Within HSE06 hybrid DFT, the (110) surface of vacancy-ordered double perovskite Rb2PdBr6 in Fm-3m (3.6 Å film) is found to have an average nearest-neighbor distance of 2.692 angstrom, a z_max − z_min of the slab's atomic positions of 3.530 angstrom and a minimum nearest-neighbour distance of 2.477 angstrom.
The (010) surface of Pb6Se5Te in No. 12 (t_film = 19.6 Å) was studied in r2SCAN meta-GGA, where its average nearest-neighbor distance equals 2.968 angstrom, its z_max − z_min of the slab's atomic positions equals 17.58 angstrom and its minimum nearest-neighbour distance equals 2.873 angstrom.
Within r2SCAN meta-GGA, the (11-20) surface of CaIn2Ge2 in No. 164 (t_film = 6.6 Å) is found to have an average nearest-neighbor distance of 2.802 angstrom, a z_max − z_min of the slab's atomic positions of 5.036 angstrom and a minimum nearest-neighbour distance of 2.728 angstrom.
Within HSE06 hybrid DFT, the (100) surface of SrAl2Te4 in No. 97 (t_film = 12.3 Å) is found to have an average nearest-neighbor distance of 2.743 angstrom, a z_max − z_min of the slab's atomic positions of 11.40 angstrom and a minimum nearest-neighbour distance of 2.616 angstrom.
Within DFT (PBEsol), the (100) surface of TaCo2Ni in No. 119 (t_film = 3.6 Å) is found to have an average nearest-neighbor distance of 2.358 angstrom, a z_max − z_min of the slab's atomic positions of 2.038 angstrom and a minimum nearest-neighbour distance of 2.333 angstrom.
The (010) surface of CuHg2InSe4 in No. 8 (t_film = 10.5 Å) was studied in r2SCAN meta-GGA, where its average nearest-neighbor distance equals 2.495 angstrom, its z_max − z_min of the slab's atomic positions equals 9.132 angstrom and its minimum nearest-neighbour distance equals 2.339 angstrom.
Within DFT (PBEsol), the (110) surface of RuFeRhGa in No. 216 (t_film = 4.2 Å) is found to have an average nearest-neighbor distance of 2.479 angstrom, a z_max − z_min of the slab's atomic positions of 2.483 angstrom and a minimum nearest-neighbour distance of 2.435 angstrom.
The (101) surface of RhCo2 in No. 129 (t_film = 10.0 Å) was studied in DFT (PBEsol), where its average nearest-neighbor distance equals 2.431 angstrom, its z_max − z_min of the slab's atomic positions equals 9.247 angstrom and its minimum nearest-neighbour distance equals 2.339 angstrom.
The (10-10) surface of Zr6GeSb2 in No. 189 (t_film = 6.5 Å) was studied in r2SCAN meta-GGA, where its average nearest-neighbor distance equals 2.813 angstrom, its z_max − z_min of the slab's atomic positions equals 4.561 angstrom and its minimum nearest-neighbour distance equals 2.736 angstrom.
Within r2SCAN meta-GGA, the (001) surface of Pd6Au5Al in No. 71 (t_film = 18.7 Å) is found to have an average nearest-neighbor distance of 2.646 angstrom, a z_max − z_min of the slab's atomic positions of 17.48 angstrom and a minimum nearest-neighbour distance of 2.512 angstrom.
Within r2SCAN meta-GGA, the (11-20) surface of V3Cr4 in No. 160 (t_film = 4.0 Å) is found to have an average nearest-neighbor distance of 2.280 angstrom, a z_max − z_min of the slab's atomic positions of 2.198 angstrom and a minimum nearest-neighbour distance of 2.191 angstrom.
Within r2SCAN meta-GGA, the (100) surface of MgBeZn2O4 in No. 121 (t_film = 11.0 Å) is found to have an average nearest-neighbor distance of 1.766 angstrom, a z_max − z_min of the slab's atomic positions of 10.57 angstrom and a minimum nearest-neighbour distance of 1.592 angstrom.
Within DFT (PBEsol), the (100) surface of stannite-type Cu2HgSiTe4 (t_film = 6.1 Å) is found to have an average nearest-neighbor distance of 2.504 angstrom, a z_max − z_min of the slab's atomic positions of 6.247 angstrom and a minimum nearest-neighbour distance of 2.452 angstrom.
The (100) surface of Ga4NAs2Sb in I-42m (11.0 Å film) was studied in r2SCAN meta-GGA, where its average nearest-neighbor distance equals 2.206 angstrom, its z_max − z_min of the slab's atomic positions equals 9.107 angstrom and its minimum nearest-neighbour distance equals 1.981 angstrom.
The (11-20) surface of Ir3RhCo4 in R3m (6.6 Å film) was studied in r2SCAN meta-GGA, where its average nearest-neighbor distance equals 2.443 angstrom, its z_max − z_min of the slab's atomic positions equals 5.284 angstrom and its minimum nearest-neighbour distance equals 2.277 angstrom.
The (0001) surface of rhombohedral Ni3Se2 (t_film = 9.5 Å) was studied in r2SCAN meta-GGA, where its average nearest-neighbor distance equals 2.340 angstrom, its z_max − z_min of the slab's atomic positions equals 8.418 angstrom and its minimum nearest-neighbour distance equals 2.313 angstrom.
The (110) surface of Pt3Si in C2/m (4.5 Å film) was studied in r2SCAN meta-GGA, where its average nearest-neighbor distance equals 2.349 angstrom, its z_max − z_min of the slab's atomic positions equals 2.265 angstrom and its minimum nearest-neighbour distance equals 2.345 angstrom.
The (110) surface of Ta2AuAl in No. 99 (t_film = 4.0 Å) was studied in r2SCAN meta-GGA, where its average nearest-neighbor distance equals 2.629 angstrom, its z_max − z_min of the slab's atomic positions equals 2.244 angstrom and its minimum nearest-neighbour distance equals 2.599 angstrom.
Within r2SCAN meta-GGA, the (110) surface of MgCu2SiS2Se2 in Fmm2 (8.3 Å film) is found to have an average nearest-neighbor distance of 2.247 angstrom, a z_max − z_min of the slab's atomic positions of 8.129 angstrom and a minimum nearest-neighbour distance of 2.036 angstrom.
Within HSE06 hybrid DFT, the (110) surface of Ca2Ni3O8 in No. 12 (t_film = 5.0 Å) is found to have an average nearest-neighbor distance of 1.855 angstrom, a z_max − z_min of the slab's atomic positions of 3.639 angstrom and a minimum nearest-neighbour distance of 1.707 angstrom.
Within DFT (PBEsol), a (100)-oriented film of SnAs (approximately 8 Å thick, with Pb on the outermost Sn sites) is found to have an average nearest-neighbor distance of 2.724 angstrom, a thickness between the outermost atoms of 6.121 angstrom and a minimum distance d_min from a substitution site to any atom in the rest of the slab of 2.884 angstrom.
Within DFT (PBEsol), the (11-20) surface of Ba2NiP in No. 160 (t_film = 6.1 Å) is found to have an average nearest-neighbor distance of 2.625 angstrom, a z_max − z_min of the slab's atomic positions of 4.534 angstrom and a minimum nearest-neighbour distance of 2.207 angstrom.
The (010) surface of PtAuGa2 in Pmc21 (12.7 Å film) was studied in r2SCAN meta-GGA, where its average nearest-neighbor distance equals 2.532 angstrom, its z_max − z_min of the slab's atomic positions equals 11.37 angstrom and its minimum nearest-neighbour distance equals 2.517 angstrom.
Within r2SCAN meta-GGA, the (010) surface of Nb5Cr in Cmmm (20.0 Å film) is found to have an average nearest-neighbor distance of 2.674 angstrom, a z_max − z_min of the slab's atomic positions of 17.77 angstrom and a minimum nearest-neighbour distance of 2.564 angstrom.
The (001) surface of MgMnF4 in No. 15 (t_film = 3.6 Å) was studied in HSE06 hybrid DFT, where its average nearest-neighbor distance equals 2.048 angstrom, its z_max − z_min of the slab's atomic positions equals 1.957 angstrom and its minimum nearest-neighbour distance equals 1.997 angstrom.
Within r2SCAN meta-GGA, the (10-10) surface of Au5Cu in P-62m (4.2 Å film) is found to have an average nearest-neighbor distance of 2.760 angstrom, a z_max − z_min of the slab's atomic positions of 2.790 angstrom and a minimum nearest-neighbour distance of 2.753 angstrom.
WGa2SbO8 in No. 65 was studied in r2SCAN meta-GGA (remark: doubtful: the cells may be in different spin or electronic states, so their differences needn't come from the stated change), where its average nearest-neighbor distance equals 1.959 angstrom and its mean nearest-neighbour (NN) distance of tungsten for a coordination number of 6 equals 1.952 angstrom.
The (100) surface of Ga5P2As2Sb in No. 5 (t_film = 13.4 Å) was studied in DFT (PBEsol), where its average nearest-neighbor distance equals 2.417 angstrom, its z_max − z_min of the slab's atomic positions equals 12.20 angstrom and its minimum nearest-neighbour distance equals 2.326 angstrom.
Within DFT (PBEsol), the (11-20) surface of MnFe3Co3 in No. 160 (t_film = 3.7 Å) (remark: doubtful) is found to have an average nearest-neighbor distance of 2.327 angstrom, a z_max − z_min of the slab's atomic positions of 2.700 angstrom and a minimum nearest-neighbour distance of 2.233 angstrom.
Within r2SCAN meta-GGA, the (110) surface of Hf2NbCN2 in No. 107 (t_film = 11.2 Å) is found to have an average nearest-neighbor distance of 2.192 angstrom, a z_max − z_min of the slab's atomic positions of 9.234 angstrom and a minimum nearest-neighbour distance of 2.105 angstrom.
A sheet of Sc2S3 in P-3m1 (2 layers) was studied in HSE06+D3, where its average nearest-neighbor distance equals 2.519 angstrom, its thickness between the outermost atoms equals 14.93 angstrom and its mean layer spacing equals 9.105 angstrom.
The (11-20) surface of Pd2NiGe4 in No. 166 (t_film = 7.7 Å) was studied in r2SCAN meta-GGA, where its average nearest-neighbor distance equals 2.393 angstrom, its z_max − z_min of the slab's atomic positions equals 6.297 angstrom and its minimum nearest-neighbour distance equals 2.303 angstrom.